Relaxed structures from a DFT study of CH3 adsorbed on Al-terminated RuAl(100) precovered with 2.5 (EtCp) per nm²

They can include metastable forms and reference structures, such as a clean host or a free molecule. Learned potentials proposed many of the starting structures, and made any amorphous part.

A slab (Al72C29H39Ru54), relaxed in rev-vdW-DF2 with the first 72 atoms held:
194
Lattice="12.6974 0 0 0 12.6974 0 0 0 27.5" pbc="T T F"
Al 0 0 6
Al 4.233 0 6
Al 8.465 0 6
Al 2.116 2.116 6
Al 6.349 2.116 6
Al 10.581 2.116 6
Al 0 4.233 6
Al 4.233 4.233 6
Al 8.465 4.233 6
Al 2.116 6.349 6
Al 6.349 6.349 6
Al 10.581 6.349 6
Al 0 8.465 6
Al 4.233 8.465 6
Al 8.465 8.465 6
Al 2.116 10.581 6
Al 6.349 10.581 6
Al 10.581 10.581 6
Ru 2.116 0 7.496
Ru 6.349 0 7.496
Ru 10.581 0 7.496
Ru 0 2.116 7.496
Ru 4.233 2.116 7.496
Ru 8.465 2.116 7.496
Ru 2.116 4.233 7.496
Ru 6.349 4.233 7.496
Ru 10.581 4.233 7.496
Ru 0 6.349 7.496
Ru 4.233 6.349 7.496
Ru 8.465 6.349 7.496
Ru 2.116 8.465 7.496
Ru 6.349 8.465 7.496
Ru 10.581 8.465 7.496
Ru 0 10.581 7.496
Ru 4.233 10.581 7.496
Ru 8.465 10.581 7.496
Al 0 0 8.993
Al 4.233 0 8.993
Al 8.465 0 8.993
Al 2.116 2.116 8.993
Al 6.349 2.116 8.993
Al 10.581 2.116 8.993
Al 0 4.233 8.993
Al 4.233 4.233 8.993
Al 8.465 4.233 8.993
Al 2.116 6.349 8.993
Al 6.349 6.349 8.993
Al 10.581 6.349 8.993
Al 0 8.465 8.993
Al 4.233 8.465 8.993
Al 8.465 8.465 8.993
Al 2.116 10.581 8.993
Al 6.349 10.581 8.993
Al 10.581 10.581 8.993
Ru 2.116 0 10.489
Ru 6.349 0 10.489
Ru 10.581 0 10.489
Ru 0 2.116 10.489
Ru 4.233 2.116 10.489
Ru 8.465 2.116 10.489
Ru 2.116 4.233 10.489
Ru 6.349 4.233 10.489
Ru 10.581 4.233 10.489
Ru 0 6.349 10.489
Ru 4.233 6.349 10.489
Ru 8.465 6.349 10.489
Ru 2.116 8.465 10.489
Ru 6.349 8.465 10.489
Ru 10.581 8.465 10.489
Ru 0 10.581 10.489
Ru 4.233 10.581 10.489
Ru 8.465 10.581 10.489
Al 4.248 0.005 11.966
Al 12.691 0.007 11.96
Al 2.108 2.129 11.97
Al 6.32 2.118 11.964
Al 10.608 2.107 11.973
Al 0.008 4.218 11.961
Al 4.232 4.233 11.972
Al 8.456 4.263 11.966
Al 2.132 6.35 11.965
Al 6.361 6.332 11.975
Al 10.57 6.371 11.975
Al 4.219 8.464 11.958
Al 8.483 8.464 11.988
Al 12.687 8.474 11.971
Al 2.106 10.567 11.96
Al 6.365 10.596 11.964
Al 10.578 10.564 11.993
Al 8.455 12.662 11.981
Ru 8.462 2.119 13.384
Ru 6.339 0.013 13.546
Ru 4.238 2.102 13.531
Ru 6.374 4.237 13.542
Ru 10.567 4.231 13.473
Ru 12.69 6.338 13.451
Ru 4.244 6.355 13.536
Ru 6.363 8.452 13.453
Ru 4.223 10.599 13.508
Ru 12.676 10.568 13.525
Ru 2.127 12.695 13.454
Ru 10.572 12.686 13.498
Ru 12.669 2.15 13.571
Ru 2.103 4.213 13.553
Ru 8.503 6.327 13.558
Ru 2.129 8.489 13.57
Ru 10.543 8.471 13.587
Ru 8.506 10.588 13.575
Al 0.006 0.003 14.734
Al 6.358 10.567 14.736
Al 2.108 2.053 14.822
Al 4.247 4.221 14.762
Al 2.084 6.344 14.758
Al 12.679 8.418 14.783
Al 4.297 8.489 14.787
Al 2.095 10.649 14.832
Al 4.19 0.005 14.93
Al 8.486 0.063 14.936
Al 6.395 2.116 14.857
Al 12.648 4.293 14.871
Al 10.642 6.33 14.926
Al 6.386 6.382 14.865
Al 8.391 8.455 14.937
Al 10.516 2.112 14.959
Al 8.493 4.159 14.955
Al 10.596 10.594 15.091
C 9.609 2.15 16.813
C 8.691 0.892 16.865
C 8.624 3.362 16.908
C 3.759 0.043 17.108
C 11.12 6.071 17.138
C 10.779 10.66 17.103
C 7.376 1.402 17.249
H 11.477 3.846 17.206
H 5.899 4.389 17.233
C 11.9 4.85 17.182
H 7.672 5.893 17.164
C 7.162 6.854 17.163
C 7.822 8.145 17.199
H 7.82 10.985 17.23
H 12.142 0.903 17.284
C 7.317 2.778 17.299
H 2.625 7.347 17.27
H 3.551 10.509 17.293
C 3.073 11.486 17.292
H 4.806 0.176 17.387
C 2.765 1.068 17.362
H 10.056 6.095 17.397
C 5.79 7.063 17.392
H 11.728 10.192 17.413
H 9.063 0.081 17.507
H 2.981 2.133 17.48
C 0.535 5.2 17.467
H 5.024 6.293 17.472
C 12.027 7.132 17.474
H 8.88 8.268 17.451
C 6.818 9.113 17.531
C 1.721 11.742 17.542
H 10.815 11.697 17.476
C 1.529 0.464 17.613
H 6.549 0.761 17.563
H 8.968 4.152 17.598
H 1.362 4.497 17.584
C 0.621 6.616 17.644
H 11.738 8.171 17.633
C 5.578 8.456 17.583
H 10.291 2.148 17.684
H 9.977 10.151 17.663
H 0.951 10.995 17.728
H 6.123 11.121 17.735
H 0.392 2.242 17.917
H 5.271 2.88 17.908
C 6.16 3.536 17.884
H 4.63 8.917 17.86
C 7.054 10.547 17.892
C 0.254 1.151 17.997
C 1.848 7.378 18.063
H 1.587 8.446 18.17
C 6.451 4.043 19.305
H 7.322 4.713 19.324
H 2.771 5.802 19.264
C 12.483 0.787 19.412
C 2.461 6.854 19.367
C 7.499 10.722 19.354
H 8.436 10.179 19.544
H 12.296 12.404 19.5
H 7.668 11.785 19.583
H 11.548 1.313 19.659
H 5.591 4.602 19.703
H 3.35 7.438 19.652
H 6.657 3.198 19.979
H 6.734 10.333 20.042
H 0.546 1.062 20.157
H 1.732 6.907 20.189

A slab (Al72C29H39Ru54), relaxed in rev-vdW-DF2 with the first 72 atoms held:
194
Lattice="12.6974 0 0 0 12.6974 0 0 0 27.5" pbc="T T F"
Al 0 0 6
Al 4.233 0 6
Al 8.465 0 6
Al 2.116 2.116 6
Al 6.349 2.116 6
Al 10.581 2.116 6
Al 0 4.233 6
Al 4.233 4.233 6
Al 8.465 4.233 6
Al 2.116 6.349 6
Al 6.349 6.349 6
Al 10.581 6.349 6
Al 0 8.465 6
Al 4.233 8.465 6
Al 8.465 8.465 6
Al 2.116 10.581 6
Al 6.349 10.581 6
Al 10.581 10.581 6
Ru 2.116 0 7.496
Ru 6.349 0 7.496
Ru 10.581 0 7.496
Ru 0 2.116 7.496
Ru 4.233 2.116 7.496
Ru 8.465 2.116 7.496
Ru 2.116 4.233 7.496
Ru 6.349 4.233 7.496
Ru 10.581 4.233 7.496
Ru 0 6.349 7.496
Ru 4.233 6.349 7.496
Ru 8.465 6.349 7.496
Ru 2.116 8.465 7.496
Ru 6.349 8.465 7.496
Ru 10.581 8.465 7.496
Ru 0 10.581 7.496
Ru 4.233 10.581 7.496
Ru 8.465 10.581 7.496
Al 0 0 8.993
Al 4.233 0 8.993
Al 8.465 0 8.993
Al 2.116 2.116 8.993
Al 6.349 2.116 8.993
Al 10.581 2.116 8.993
Al 0 4.233 8.993
Al 4.233 4.233 8.993
Al 8.465 4.233 8.993
Al 2.116 6.349 8.993
Al 6.349 6.349 8.993
Al 10.581 6.349 8.993
Al 0 8.465 8.993
Al 4.233 8.465 8.993
Al 8.465 8.465 8.993
Al 2.116 10.581 8.993
Al 6.349 10.581 8.993
Al 10.581 10.581 8.993
Ru 2.116 0 10.489
Ru 6.349 0 10.489
Ru 10.581 0 10.489
Ru 0 2.116 10.489
Ru 4.233 2.116 10.489
Ru 8.465 2.116 10.489
Ru 2.116 4.233 10.489
Ru 6.349 4.233 10.489
Ru 10.581 4.233 10.489
Ru 0 6.349 10.489
Ru 4.233 6.349 10.489
Ru 8.465 6.349 10.489
Ru 2.116 8.465 10.489
Ru 6.349 8.465 10.489
Ru 10.581 8.465 10.489
Ru 0 10.581 10.489
Ru 4.233 10.581 10.489
Ru 8.465 10.581 10.489
Al 0.009 0.002 11.971
Al 2.106 2.099 11.982
Al 6.355 2.139 11.96
Al 10.588 2.117 11.979
Al 4.24 4.238 11.967
Al 8.458 4.221 11.96
Al 12.691 4.237 11.963
Al 10.594 6.347 11.964
Al 2.122 6.353 11.965
Al 6.334 6.355 11.976
Al 4.237 8.454 11.966
Al 8.467 8.476 11.975
Al 12.68 8.454 11.967
Al 2.12 10.606 11.973
Al 6.35 10.562 11.964
Al 10.573 10.582 11.97
Al 4.211 12.695 11.957
Al 8.481 12.687 11.956
Ru 6.353 12.681 13.432
Ru 10.561 0.03 13.531
Ru 4.224 2.111 13.502
Ru 8.49 2.12 13.525
Ru 12.688 2.123 13.537
Ru 2.115 4.218 13.482
Ru 10.596 4.202 13.534
Ru 8.454 6.353 13.451
Ru 2.091 8.493 13.487
Ru 6.349 8.488 13.55
Ru 0.017 10.562 13.5
Ru 4.23 10.584 13.507
Ru 2.144 0.008 13.59
Ru 6.326 4.246 13.571
Ru 4.262 6.339 13.571
Ru 12.688 6.363 13.555
Ru 10.588 8.459 13.565
Ru 8.437 10.549 13.552
Al 6.354 2.075 14.739
Al 2.126 6.351 14.741
Al 10.577 10.6 14.735
Al 12.695 12.693 14.733
Al 0.037 4.233 14.802
Al 4.171 4.204 14.85
Al 8.473 4.265 14.756
Al 10.534 6.318 14.782
Al 4.203 8.481 14.755
Al 4.311 12.693 14.819
Al 8.414 12.692 14.78
Al 2.121 2.145 14.94
Al 6.416 6.377 14.912
Al 8.456 8.394 14.898
Al 0.029 8.48 14.922
Al 2.123 10.581 14.919
Al 6.328 10.638 14.93
Al 10.583 2.112 15.076
C 10.437 2.135 17.09
C 2.417 2.341 17.107
C 8.04 7.862 17.118
H 12.308 11.907 17.06
H 2.66 1.283 17.247
C 7.005 6.848 17.236
H 9.07 10.554 17.193
C 6.218 11.056 17.161
H 4.055 11.647 17.227
C 5.091 11.964 17.213
H 4.469 3.285 17.272
C 3.386 3.402 17.3
H 7.021 3.59 17.265
C 0.491 8.614 17.331
H 7.852 8.923 17.271
C 1.982 10.359 17.267
H 9.374 2.1 17.378
H 5.947 7.069 17.413
C 9.271 7.22 17.413
C 1.825 8.078 17.416
C 2.729 9.128 17.397
C 0.604 10.025 17.359
H 6.111 10.002 17.44
C 5.569 0.553 17.486
C 1.156 2.891 17.52
H 10.849 3.057 17.529
H 2.073 7.021 17.458
H 10.238 7.719 17.466
H 3.816 9.052 17.466
H 11.237 10.558 17.478
H 2.333 11.354 17.542
C 7.382 11.839 17.506
C 6.98 0.478 17.632
H 10.931 1.284 17.594
H 4.957 1.437 17.633
H 0.222 2.337 17.571
C 7.627 5.632 17.613
H 12.279 8.069 17.59
H 0.005 5.937 17.668
C 9.028 5.853 17.651
C 12.226 10.998 17.695
C 2.71 4.537 17.75
H 7.639 1.303 17.897
C 1.317 4.236 17.874
H 9.782 5.105 17.895
C 8.719 11.31 17.921
H 9.457 12.129 17.896
C 6.914 4.382 18.035
H 3.195 5.481 17.999
H 5.836 4.604 18.091
C 0.226 5.133 18.394
H 11.999 4.538 18.469
C 12.293 11.441 19.165
H 8.459 3.55 19.339
C 8.682 10.695 19.33
C 7.399 3.842 19.385
H 7.925 9.899 19.398
H 0.557 11.933 19.376
H 11.487 12.152 19.398
H 9.655 10.255 19.596
H 6.818 2.956 19.682
H 1.437 6.377 19.73
C 0.536 5.748 19.763
H 12.202 10.576 19.839
H 12.399 6.379 20.106
H 8.433 11.462 20.077
H 7.293 4.604 20.171
H 0.702 4.959 20.511

A slab (Al72C29H39Ru54), relaxed in rev-vdW-DF2 with the first 72 atoms held:
194
Lattice="12.6974 0 0 0 12.6974 0 0 0 27.5" pbc="T T F"
Al 0 0 6
Al 4.233 0 6
Al 8.465 0 6
Al 2.116 2.116 6
Al 6.349 2.116 6
Al 10.581 2.116 6
Al 0 4.233 6
Al 4.233 4.233 6
Al 8.465 4.233 6
Al 2.116 6.349 6
Al 6.349 6.349 6
Al 10.581 6.349 6
Al 0 8.465 6
Al 4.233 8.465 6
Al 8.465 8.465 6
Al 2.116 10.581 6
Al 6.349 10.581 6
Al 10.581 10.581 6
Ru 2.116 0 7.496
Ru 6.349 0 7.496
Ru 10.581 0 7.496
Ru 0 2.116 7.496
Ru 4.233 2.116 7.496
Ru 8.465 2.116 7.496
Ru 2.116 4.233 7.496
Ru 6.349 4.233 7.496
Ru 10.581 4.233 7.496
Ru 0 6.349 7.496
Ru 4.233 6.349 7.496
Ru 8.465 6.349 7.496
Ru 2.116 8.465 7.496
Ru 6.349 8.465 7.496
Ru 10.581 8.465 7.496
Ru 0 10.581 7.496
Ru 4.233 10.581 7.496
Ru 8.465 10.581 7.496
Al 0 0 8.993
Al 4.233 0 8.993
Al 8.465 0 8.993
Al 2.116 2.116 8.993
Al 6.349 2.116 8.993
Al 10.581 2.116 8.993
Al 0 4.233 8.993
Al 4.233 4.233 8.993
Al 8.465 4.233 8.993
Al 2.116 6.349 8.993
Al 6.349 6.349 8.993
Al 10.581 6.349 8.993
Al 0 8.465 8.993
Al 4.233 8.465 8.993
Al 8.465 8.465 8.993
Al 2.116 10.581 8.993
Al 6.349 10.581 8.993
Al 10.581 10.581 8.993
Ru 2.116 0 10.489
Ru 6.349 0 10.489
Ru 10.581 0 10.489
Ru 0 2.116 10.489
Ru 4.233 2.116 10.489
Ru 8.465 2.116 10.489
Ru 2.116 4.233 10.489
Ru 6.349 4.233 10.489
Ru 10.581 4.233 10.489
Ru 0 6.349 10.489
Ru 4.233 6.349 10.489
Ru 8.465 6.349 10.489
Ru 2.116 8.465 10.489
Ru 6.349 8.465 10.489
Ru 10.581 8.465 10.489
Ru 0 10.581 10.489
Ru 4.233 10.581 10.489
Ru 8.465 10.581 10.489
Al 4.252 0 11.961
Al 12.687 0.009 11.962
Al 2.105 2.129 11.972
Al 6.33 2.117 11.962
Al 10.613 2.107 11.979
Al 0.009 4.218 11.966
Al 4.237 4.243 11.97
Al 8.466 4.26 11.968
Al 2.134 6.346 11.981
Al 6.343 6.332 11.973
Al 10.572 6.361 11.966
Al 4.214 8.462 11.964
Al 8.476 8.469 11.981
Al 12.693 8.472 11.967
Al 2.107 10.556 11.962
Al 6.364 10.597 11.963
Al 10.575 10.575 11.986
Al 8.46 12.668 11.984
Ru 2.125 -0.001 13.445
Ru 8.471 2.121 13.395
Ru 6.354 8.455 13.448
Ru 4.241 2.106 13.5
Ru 2.115 4.214 13.538
Ru 6.38 4.238 13.538
Ru 10.58 4.216 13.496
Ru 0.021 6.34 13.458
Ru 8.463 6.334 13.542
Ru 4.225 10.595 13.511
Ru 12.668 10.568 13.522
Ru 10.579 12.69 13.513
Ru 6.346 0.014 13.55
Ru 12.69 2.146 13.579
Ru 4.211 6.357 13.558
Ru 2.129 8.452 13.581
Ru 10.535 8.489 13.564
Ru 8.501 10.596 13.574
Al 0.017 -0.001 14.749
Al 6.357 10.567 14.739
Al 6.394 2.12 14.846
Al 4.25 4.215 14.751
Al 10.61 6.339 14.753
Al 12.668 8.423 14.765
Al 4.295 8.489 14.805
Al 2.093 10.625 14.777
Al 4.187 0.014 14.892
Al 8.494 0.076 14.947
Al 2.136 2.043 14.864
Al 12.685 4.292 14.869
Al 6.345 6.386 14.86
Al 8.377 8.465 14.927
Al 10.541 2.114 14.979
Al 8.496 4.162 14.962
Al 2.064 6.319 14.955
Al 10.587 10.602 15.092
C 9.636 2.168 16.824
C 8.73 0.905 16.886
C 8.644 3.37 16.913
C 3.714 0.366 17.096
C 10.691 10.53 17.107
C 2.678 1.379 17.229
H 1.228 3.797 17.154
H 5.937 4.391 17.241
C 0.853 4.816 17.167
C 1.694 6.001 17.168
H 7.754 5.995 17.188
C 7.194 6.928 17.188
C 7.784 8.248 17.209
H 2.051 8.831 17.219
H 7.627 11.1 17.207
H 4.77 0.579 17.268
C 7.416 1.404 17.287
H 12.583 2.149 17.288
C 7.347 2.78 17.325
H 2.896 2.437 17.402
H 2.759 5.956 17.422
H 5.083 6.259 17.446
C 5.806 7.068 17.356
H 11.074 9.549 17.441
H 3.61 10.852 17.419
C 3.095 11.811 17.379
H 9.126 0.088 17.507
C 12.236 5.21 17.459
H 8.831 8.437 17.467
C 5.514 8.456 17.513
C 6.722 9.172 17.489
H 11.371 11.296 17.517
C 1.472 0.726 17.582
H 6.598 0.755 17.608
H 8.989 4.182 17.578
H 11.377 4.544 17.556
C 0.85 7.096 17.573
H 9.721 10.676 17.608
C 1.727 12.028 17.611
H 10.328 2.181 17.685
C 12.233 6.62 17.672
H 5.922 11.145 17.694
H 4.537 8.872 17.761
H 0.982 11.267 17.84
H 5.3 2.897 17.942
C 6.193 3.546 17.905
H 11.363 7.221 17.942
C 6.878 10.616 17.858
H 12.072 0.615 17.971
C 0.184 1.365 18.004
C 1.341 8.45 17.979
H 0.496 9.156 18.005
C 6.491 4.074 19.317
H 7.364 4.742 19.323
C 7.3 10.801 19.326
C 0.263 1.958 19.419
H 2.897 7.755 19.354
C 2.03 8.433 19.353
H 1.033 2.741 19.478
H 8.26 10.3 19.52
H 2.382 9.44 19.626
H 7.416 11.869 19.566
H 11.997 2.406 19.706
H 5.634 4.64 19.711
H 6.698 3.239 20.003
H 6.548 10.369 20.001
H 1.335 8.088 20.132
H 0.515 1.178 20.153

A slab (Al72C29H39Ru54), relaxed in rev-vdW-DF2 with the first 72 atoms held:
194
Lattice="12.6974 0 0 0 12.6974 0 0 0 27.5" pbc="T T F"
Al 0 0 6
Al 4.233 0 6
Al 8.465 0 6
Al 2.116 2.116 6
Al 6.349 2.116 6
Al 10.581 2.116 6
Al 0 4.233 6
Al 4.233 4.233 6
Al 8.465 4.233 6
Al 2.116 6.349 6
Al 6.349 6.349 6
Al 10.581 6.349 6
Al 0 8.465 6
Al 4.233 8.465 6
Al 8.465 8.465 6
Al 2.116 10.581 6
Al 6.349 10.581 6
Al 10.581 10.581 6
Ru 2.116 0 7.496
Ru 6.349 0 7.496
Ru 10.581 0 7.496
Ru 0 2.116 7.496
Ru 4.233 2.116 7.496
Ru 8.465 2.116 7.496
Ru 2.116 4.233 7.496
Ru 6.349 4.233 7.496
Ru 10.581 4.233 7.496
Ru 0 6.349 7.496
Ru 4.233 6.349 7.496
Ru 8.465 6.349 7.496
Ru 2.116 8.465 7.496
Ru 6.349 8.465 7.496
Ru 10.581 8.465 7.496
Ru 0 10.581 7.496
Ru 4.233 10.581 7.496
Ru 8.465 10.581 7.496
Al 0 0 8.993
Al 4.233 0 8.993
Al 8.465 0 8.993
Al 2.116 2.116 8.993
Al 6.349 2.116 8.993
Al 10.581 2.116 8.993
Al 0 4.233 8.993
Al 4.233 4.233 8.993
Al 8.465 4.233 8.993
Al 2.116 6.349 8.993
Al 6.349 6.349 8.993
Al 10.581 6.349 8.993
Al 0 8.465 8.993
Al 4.233 8.465 8.993
Al 8.465 8.465 8.993
Al 2.116 10.581 8.993
Al 6.349 10.581 8.993
Al 10.581 10.581 8.993
Ru 2.116 0 10.489
Ru 6.349 0 10.489
Ru 10.581 0 10.489
Ru 0 2.116 10.489
Ru 4.233 2.116 10.489
Ru 8.465 2.116 10.489
Ru 2.116 4.233 10.489
Ru 6.349 4.233 10.489
Ru 10.581 4.233 10.489
Ru 0 6.349 10.489
Ru 4.233 6.349 10.489
Ru 8.465 6.349 10.489
Ru 2.116 8.465 10.489
Ru 6.349 8.465 10.489
Ru 10.581 8.465 10.489
Ru 0 10.581 10.489
Ru 4.233 10.581 10.489
Ru 8.465 10.581 10.489
Al 4.248 0.005 11.966
Al 12.691 0.006 11.96
Al 2.108 2.129 11.97
Al 6.319 2.118 11.965
Al 10.608 2.107 11.972
Al 0.008 4.218 11.961
Al 4.233 4.232 11.973
Al 8.456 4.263 11.966
Al 6.361 6.331 11.975
Al 2.133 6.35 11.965
Al 10.57 6.37 11.975
Al 4.219 8.463 11.958
Al 8.484 8.464 11.988
Al 12.687 8.474 11.971
Al 2.106 10.567 11.961
Al 6.366 10.595 11.964
Al 10.579 10.563 11.993
Al 8.455 12.662 11.981
Ru 8.462 2.118 13.385
Ru 6.338 0.012 13.546
Ru 4.239 2.1 13.534
Ru 6.374 4.236 13.543
Ru 10.567 4.229 13.472
Ru 12.691 6.338 13.45
Ru 4.244 6.354 13.537
Ru 6.364 8.451 13.453
Ru 4.223 10.597 13.504
Ru 12.677 10.568 13.526
Ru 2.128 12.695 13.455
Ru 10.572 12.686 13.498
Ru 12.668 2.15 13.57
Ru 2.103 4.214 13.55
Ru 8.504 6.326 13.558
Ru 2.129 8.489 13.57
Ru 10.543 8.47 13.588
Ru 8.507 10.588 13.575
Al 0.007 0.004 14.735
Al 6.358 10.566 14.735
Al 2.108 2.056 14.815
Al 4.246 4.221 14.762
Al 2.084 6.344 14.759
Al 12.679 8.419 14.782
Al 4.298 8.488 14.784
Al 2.098 10.65 14.836
Al 4.19 -0.001 14.932
Al 8.485 0.062 14.935
Al 6.396 2.115 14.859
Al 12.648 4.293 14.872
Al 10.643 6.328 14.924
Al 6.386 6.381 14.865
Al 8.392 8.454 14.939
Al 10.515 2.11 14.96
Al 8.494 4.158 14.956
Al 10.596 10.594 15.091
C 9.608 2.146 16.814
C 8.687 0.89 16.864
C 8.625 3.361 16.909
C 11.131 6.049 17.139
C 10.776 10.671 17.102
C 3.76 12.673 17.107
C 7.372 1.403 17.245
H 11.518 3.829 17.207
H 5.901 4.391 17.232
C 11.928 4.839 17.175
H 7.681 5.891 17.161
C 7.171 6.853 17.163
C 7.831 8.144 17.198
H 7.822 10.988 17.232
H 12.18 0.989 17.293
C 7.317 2.779 17.299
H 2.609 7.401 17.267
H 3.478 10.445 17.272
C 3.031 11.437 17.272
H 4.811 0.067 17.393
C 2.802 1.027 17.383
H 10.066 6.058 17.393
C 5.8 7.062 17.393
H 11.703 10.166 17.423
H 9.057 0.08 17.508
H 3.051 2.085 17.499
C 0.559 5.207 17.465
H 5.033 6.292 17.473
C 12.022 7.12 17.479
H 8.89 8.266 17.452
C 6.827 9.112 17.533
C 1.692 11.737 17.537
H 10.854 11.711 17.461
C 1.547 0.463 17.625
H 6.54 0.767 17.556
H 8.971 4.149 17.599
H 1.395 4.516 17.578
C 0.624 6.623 17.646
H 11.718 8.155 17.639
C 5.587 8.455 17.585
H 10.29 2.143 17.685
H 9.95 10.204 17.664
H 0.897 11.013 17.713
H 6.125 11.114 17.74
H 5.272 2.883 17.908
C 6.161 3.539 17.884
H 4.64 8.917 17.863
C 7.059 10.545 17.895
C 0.296 1.189 18.019
H 0.476 2.275 17.966
C 1.84 7.402 18.069
H 1.559 8.461 18.2
H 2.806 5.822 19.231
C 6.453 4.047 19.304
H 7.324 4.717 19.323
C 12.5 0.81 19.421
C 2.477 6.865 19.357
C 7.503 10.721 19.357
H 8.442 10.181 19.548
H 12.27 12.434 19.483
H 3.356 7.46 19.644
H 7.668 11.785 19.587
H 11.585 1.367 19.675
H 5.593 4.607 19.702
H 6.658 3.203 19.979
H 6.739 10.329 20.045
H 0.569 1.038 20.178
H 1.755 6.887 20.186

A slab (Al72C28H36Ru54), relaxed in rev-vdW-DF2 with the first 72 atoms held:
190
Lattice="12.6974 0 0 0 12.6974 0 0 0 27.5" pbc="T T F"
Al 0 0 6
Al 4.233 0 6
Al 8.465 0 6
Al 2.116 2.116 6
Al 6.349 2.116 6
Al 10.581 2.116 6
Al 0 4.233 6
Al 4.233 4.233 6
Al 8.465 4.233 6
Al 2.116 6.349 6
Al 6.349 6.349 6
Al 10.581 6.349 6
Al 0 8.465 6
Al 4.233 8.465 6
Al 8.465 8.465 6
Al 2.116 10.581 6
Al 6.349 10.581 6
Al 10.581 10.581 6
Ru 2.116 0 7.496
Ru 6.349 0 7.496
Ru 10.581 0 7.496
Ru 0 2.116 7.496
Ru 4.233 2.116 7.496
Ru 8.465 2.116 7.496
Ru 2.116 4.233 7.496
Ru 6.349 4.233 7.496
Ru 10.581 4.233 7.496
Ru 0 6.349 7.496
Ru 4.233 6.349 7.496
Ru 8.465 6.349 7.496
Ru 2.116 8.465 7.496
Ru 6.349 8.465 7.496
Ru 10.581 8.465 7.496
Ru 0 10.581 7.496
Ru 4.233 10.581 7.496
Ru 8.465 10.581 7.496
Al 0 0 8.993
Al 4.233 0 8.993
Al 8.465 0 8.993
Al 2.116 2.116 8.993
Al 6.349 2.116 8.993
Al 10.581 2.116 8.993
Al 0 4.233 8.993
Al 4.233 4.233 8.993
Al 8.465 4.233 8.993
Al 2.116 6.349 8.993
Al 6.349 6.349 8.993
Al 10.581 6.349 8.993
Al 0 8.465 8.993
Al 4.233 8.465 8.993
Al 8.465 8.465 8.993
Al 2.116 10.581 8.993
Al 6.349 10.581 8.993
Al 10.581 10.581 8.993
Ru 2.116 0 10.489
Ru 6.349 0 10.489
Ru 10.581 0 10.489
Ru 0 2.116 10.489
Ru 4.233 2.116 10.489
Ru 8.465 2.116 10.489
Ru 2.116 4.233 10.489
Ru 6.349 4.233 10.489
Ru 10.581 4.233 10.489
Ru 0 6.349 10.489
Ru 4.233 6.349 10.489
Ru 8.465 6.349 10.489
Ru 2.116 8.465 10.489
Ru 6.349 8.465 10.489
Ru 10.581 8.465 10.489
Ru 0 10.581 10.489
Ru 4.233 10.581 10.489
Ru 8.465 10.581 10.489
Al 0.002 0.009 11.965
Al 4.244 0.007 11.963
Al 2.109 2.121 11.97
Al 6.324 2.118 11.967
Al 10.605 2.115 11.964
Al 0.003 4.216 11.965
Al 4.238 4.233 11.973
Al 8.458 4.256 11.969
Al 6.348 6.333 11.978
Al 2.136 6.359 11.969
Al 10.571 6.356 11.96
Al 4.221 8.454 11.958
Al 8.474 8.464 11.982
Al 12.692 8.475 11.962
Al 2.108 10.569 11.964
Al 6.359 10.594 11.959
Al 10.579 10.576 11.972
Al 8.459 12.664 11.983
Ru 8.466 2.116 13.398
Ru 10.585 0.027 13.501
Ru 4.246 2.102 13.538
Ru 2.098 4.246 13.526
Ru 10.573 4.215 13.489
Ru 0.013 6.336 13.451
Ru 8.475 6.326 13.542
Ru 6.361 8.453 13.469
Ru 0.021 10.579 13.527
Ru 4.212 10.586 13.482
Ru 2.125 12.676 13.493
Ru 6.348 0.011 13.557
Ru 12.666 2.146 13.574
Ru 6.379 4.235 13.553
Ru 4.222 6.35 13.555
Ru 2.126 8.483 13.571
Ru 10.541 8.457 13.56
Ru 8.467 10.584 13.569
Al 2.11 2.098 14.745
Al 12.678 8.43 14.744
Al 6.325 10.563 14.736
Al 0.016 0.01 14.779
Al 4.242 4.224 14.756
Al 10.62 6.313 14.778
Al 4.281 8.48 14.773
Al 10.597 10.608 14.766
Al 8.497 0.065 14.944
Al 6.406 2.116 14.866
Al 12.656 4.292 14.918
Al 2.061 6.363 14.863
Al 6.366 6.381 14.873
Al 4.2 12.68 14.857
Al 10.527 2.134 14.986
Al 8.499 4.157 14.97
Al 8.39 8.443 14.95
Al 2.125 10.615 14.954
C 9.621 2.151 16.828
C 8.711 0.883 16.872
C 8.623 3.356 16.923
H 7.61 5.815 17.097
C 7.157 6.805 17.121
C 2.337 10.831 17.142
H 5.899 4.372 17.23
C 12.617 4.716 17.159
C 7.919 8.046 17.177
H 12.613 9.142 17.239
H 4.585 10.997 17.171
H 7.595 11.075 17.162
C 3.62 11.491 17.24
C 7.386 1.379 17.262
H 1.508 2.396 17.255
C 7.316 2.755 17.307
H 2.159 4.534 17.277
C 1.275 5.169 17.285
H 12.284 3.698 17.377
C 11.79 5.879 17.383
H 8.987 8.048 17.417
H 2.216 9.768 17.376
C 3.407 0.145 17.528
H 9.101 0.075 17.509
H 6.549 0.728 17.54
H 10.703 5.857 17.51
H 5.008 6.388 17.541
C 1.271 6.563 17.459
C 5.827 7.104 17.461
C 1.36 11.836 17.508
H 8.96 4.144 17.62
C 12.603 7.001 17.557
H 2.151 7.182 17.649
C 7.016 9.059 17.649
H 0.288 11.657 17.626
C 1.997 0.357 17.708
H 4.185 0.892 17.689
H 10.312 2.154 17.694
C 5.736 8.493 17.745
H 11.069 8.473 17.759
H 5.251 2.859 17.864
C 6.145 3.509 17.874
C 12.156 8.388 17.917
H 0.265 1.522 18.142
C 1.358 1.659 18.074
H 4.838 9.01 18.082
C 7.39 10.451 18.056
H 9.532 10.195 18.414
H 6.532 10.916 18.569
C 8.627 10.5 18.963
H 2.981 2.455 19.304
C 6.399 3.996 19.308
H 8.794 11.517 19.345
C 1.899 2.264 19.374
H 7.265 4.671 19.354
C 12.504 8.774 19.361
H 0.892 8.735 19.532
H 1.402 3.218 19.602
H 12.162 9.794 19.59
H 5.527 4.545 19.694
H 8.509 9.822 19.822
H 6.596 3.143 19.975
H 12.026 8.079 20.068
H 1.737 1.575 20.216
